Computed values

(111) surface of silicon with one Cl atop every top-layer Si atom, etch step Cl2(g) → Cl (held as an anion, near the surface but with no covalent bond to it) + Cl (on its neighbour Si and the site's own Si), with the surface's Si-Si (the named bond) parted (the first reaction of Cl2 near the Si-Si back bond of (*Si)2SiCl2; once the site has reacted with 1 Cl2), 1.15 nm² cell; r2SCAN+rVV10 (remark: this method missed its lab check on barriers; an adsorbed atom starts beneath the surface; another bond may react more easily; includes the strain of a crowded layer); forward activation barrier starting from the adsorbed reactant 1.25 eV; relative energy of the transition state, with the separated reactants as zero 1.05 eV; backward reaction barrier 1.35 eV; overall activation barrier (maximum energy increase from any state to a subsequent one) 1.25 eV
a-SiO₂ with 4.1 Si-CH₃ groups/nm², etch step (*O)2Si(CH3)2 + HF(g) + H2O(g) → (*O)SiF(CH3)2 + *OH + H2O(g) (HF breaking the Si-O back bond, with H2O as the proton's relay), at the Si that starts bonded to O at 1.64, O at 1.65, C at 1.84 and C at 1.85 Å, whose 1.65 Å bond breaks, 1.45 nm² cell; rev-vdW-DF2//r2SCAN+rVV10 (remark: r2SCAN+rVV10 missed its lab check on barriers; a lower adsorbed state, with the proton already passed, may exist; may include the release of crowding strain; one patch of a glass that a learned potential made; one site of one small amorphous model); E(TS) − E(adsorbed reactants) 1.23 eV
clean Pd(111), etch step CF4(g) → CF3 (on 1 Pd) + F (on 3 Pd) (CF4 breaking its C-F bond), 1.05 nm² cell; r2SCAN+rVV10 (remark: not checked against measurements; r2SCAN+rVV10's magnetism here may be an artefact); forward activation barrier starting from the adsorbed reactant 2.24 eV; relative energy of the transition state, with the separated reactants as zero 1.97 eV; backward reaction barrier 1.94 eV; overall activation barrier (maximum energy increase from any state to a subsequent one) 2.24 eV
aminated (001) surface of monoclinic HfO₂, with 3.8 bridging NH₂ and 3.8 bridging OH per nm², etch step *Hf + *OH + HI(g) → *Hf-I + H2O(g) (HI turning OH into H2O), 1.06 nm² cell; r2SCAN+rVV10 (remark: not checked against measurements; the surface is metastable, as it has a lower form); forward activation barrier starting from the adsorbed reactant 0.08 eV; relative energy of the transition state, with the separated reactants as zero -0.24 eV
Si0.5Ge0.5(100)-(2×1), with one H on each dimer atom, etch step (*Ge)(*GeH)(*Si)SiH + HCl(g) → (*Ge)(*GeH)(*Si)SiCl + H2(g) (HCl replacing H), at a site where one Si atom starts bonded to H at 1.49, Si at 2.36, Ge at 2.40, Ge at 2.45 Å, 1.22 nm² cell; ωB97M-V//r2SCAN+rVV10 with a CCSD(T) cluster correction (remark: r2SCAN+rVV10 missed its lab check on barriers; one random arrangement of the alloy); forward activation barrier starting from the adsorbed reactant 1.47 eV; relative energy of the transition state, with the separated reactants as zero 1.29 eV; reverse barrier from the adsorbed products 2.12 eV; overall barrier including desorption (largest rise from any state to a later one) 1.47 eV
clean GaP(110) slab, reaction SiH4(g) → SiH3* + H* (dissociative adsorption; SiH3 goes to the P atom and H to the Ga atom) at two bonded surface atoms (bare Ga and bare P), 1.25 nm² cell; r2SCAN+rVV10 (remark: this method missed its lab check on barriers); E(TS) − E(adsorbed reactants) 1.08 eV; energy of the activated complex with the isolated reactants taken as zero 0.69 eV; ΔE‡_rev 1.61 eV; overall Ea (max. rise from any state to a later state) 1.08 eV
4H-SiC(112̄0) with all other sites capped by H, reaction SiHCl3(g) → SiHCl2* + Cl* (dissociative adsorption; SiHCl2 goes to the C atom and Cl to the Si atom) at two bonded surface atoms (bare Si and bare C), 1.07 nm² cell; RPBE//r2SCAN+rVV10 (remark: r2SCAN+rVV10 missed its lab check on barriers); surface reaction barrier from the adsorbed reactant, E_act 0.32 eV; ΔE‡ measured from the infinitely separated reactants 0.60 eV; backward reaction barrier 1.50 eV; effective energy barrier (largest climb from any state to any later state on the path) 0.60 eV
clean Cu(111), reaction Si(nPr)(OMe)3 → Si(nPr)(OMe)2* + OMe* (Si(nPr)(OMe)3 = trimethoxy(propyl)silane), 1.48 nm² cell; rev-vdW-DF2//r2SCAN+rVV10 (remark: r2SCAN+rVV10 missed its lab check on barriers); ETS − EIS, with the adsorbed state as initial state (IS) 1.17 eV; transition-state level, with the zero of energy at the separated reactants 0.28 eV
clean Si(001)-(2×1) with a single subsurface P dopant atom just under the site, reaction PH3(g) → PH2* + H* (dissociative adsorption) at the two atoms of one dimer (bare Si and bare Si), 2.36 nm² cell; r2SCAN+rVV10 (remark: this method missed its lab check on barriers; the adsorbed state is at another site); surface reaction barrier from the adsorbed reactant, E_act 0.68 eV
amorphous Si₄₀O₄₀N₁₈C₁₀H₁₄ cell representing SiOCN with 11 at.% H, reaction Si-N + H2O → Si-OH + H-N of one molecule with one Si-N bond, mean over 3 typical bonds; PBE0-D3(BJ) on r2SCAN+rVV10 geometries (remark: barely checked against measurements; the glass is a bond-switching model; probably about 0.2 eV too low, to judge by coupled cluster on molecules; at some sites the attacked bond doesn't fully break; at some sites a higher saddle may lie on the way); barrier to reaction from the molecule's energetically most favourable state beside the bond 1.97 eV
amorphous Al₂O₃ film surface with an areal OH density of 7.2/nm², reaction [C5H7O2]* + Mo(C6H6)2 → [C5H7O2]Mo(C6H6)* + C6H6 at a full inhibitor layer of acetylacetone (enol) (bound by Hacac + OH* → C5H7O2* + H2O; 3.6 per nm²), less one molecule per cell,, 1.11 nm² cell; HSE06-D3(BJ)//r2SCAN+rVV10 (remark: not checked against measurements; a lower path may exist; an unconfirmed saddle; one patch of a glass that a learned potential made; the slab has a lower form); ETS − EIS, with the adsorbed state as initial state (IS) 2.61 eV
hydroxylated wurtzite ZnO(0001), with 5.6 bridging OH per nm², reaction O-ZnEt* → O-ZnH* + CH2=CH2 (β-hydride elimination; following O-H* + ZnEt2 → O-ZnEt* + C2H6; the grafted Zn is bonded to one O and one OH of the surface), 1.08 nm² cell; HSE06-D3(BJ)//r2SCAN+rVV10 (remark: not checked against measurements; the polar slab has an unscreened field); activation energy 1.84 eV; reverse barrier from the adsorbed products 0.67 eV
β-Si3N4(0001) with 6.0 OH and 6.0 NH per nm², reaction C3H9Si* + H2 → C3H10Si + H* at a full inhibitor layer of (dimethylamino)trimethylsilane (bound by SiMe3(NMe2) + H* → SiC3H9* + C2H7N; 2.0 per nm²), 1.50 nm² cell; HSE06-D3(BJ)//r2SCAN+rVV10 (remark: r2SCAN+rVV10 missed its lab check on layers' densities and losses; the slab has a lower form); ETS − EIS, with the adsorbed state as initial state (IS) 2.65 eV; transition-state level, with the zero of energy at the separated reactants 2.61 eV; adsorbed-product state energy with respect to the isolated reactants 0.94 eV; overall reaction energy, separated reactants to separated products 1.44 eV; gaseous product desorption energy 0.50 eV
clean Mo(110), reaction [C5H7O2]* + MoOF4 → F* + [C5H7O2]MoOF3* at a full inhibitor layer of acetylacetone (enol) (bound by Hacac → C5H7O2* + ½ H2; 3.3 per nm²), 1.54 nm² cell; optB88-vdW//r2SCAN+rVV10 (remark: not checked against measurements; from a constrained structure, not a true saddle; the adsorbed precursor is ionized, so this holds only at about one per cell); ETS − EIS, with the adsorbed state as initial state (IS) 1.19 eV
Ge(100)-(2×1), with one H on each dimer atom, reaction Ge-H* + SiMe3(NMe2) → Ge-SiMe3* + HNMe2 (ligand exchange on a hydrogen-ended surface), 1.28 nm² cell; rev-vdW-DF2//r2SCAN+rVV10 (remark: not checked against measurements); surface reaction barrier from the adsorbed reactant, E_act 0.73 eV; ΔE‡ measured from the infinitely separated reactants 0.29 eV; reverse barrier from the adsorbed products 0.71 eV; overall energy barrier including desorption (largest rise from any state to a later one) 0.73 eV
clean W(110), reaction EtOH → C2H5O* + H* (by C-H scission; EtOH = ethanol), 1.13 nm² cell; rev-vdW-DF2//r2SCAN+rVV10 (remark: r2SCAN+rVV10 missed its lab check on barriers); ETS − EIS, with the adsorbed state as initial state (IS) 0.68 eV; transition-state level, with the zero of energy at the separated reactants -0.28 eV
chlorinated rutile TiO2(110), with 2.6 terminal Cl and 2.6 bridging Cl per nm², etch step *TiCl + HCl(g) → *TiCl-Cl + H (on 1 O) (HCl splitting its H-Cl bond), 1.15 nm² cell; rev-vdW-DF2//r2SCAN+rVV10 (remark: not checked against measurements; a higher saddle may lie on the way; includes the strain of a crowded layer; sensitive to the slab's thickness; the saddle covers only a later part of the step); forward activation barrier starting from the adsorbed reactant 0.08 eV; relative energy of the transition state, with the separated reactants as zero -0.47 eV; overall activation barrier (maximum energy increase from any state to a subsequent one) 0.08 eV